First-principles data

Q: What does ωB97X-D3(BJ) give for gaseous NbO(NH2)3⁻ (doublet, anion of: triamidooxoniobium)?
A: The widest angle at niobium between Nb–N and Nb–O bonds is 114 °.